Simulation summary

According to Boltzmann equation in PET-MAD, on a structure that the potential relaxed and DFT didn't, NaMgSbO4 [Imma] (temperature: 300) has a coherence fraction κC/κL at room temperature (MLIP, BTE) of 3 %, a MLIP-BTE ratio of four-phonon to total scattering for heat-conducting modes at room temperature of 4 % and a phonon mean free path at which the normalized cumulative κL reaches 0.5 (BTE with an MLFF, T = 300 K) of 38.2 nm.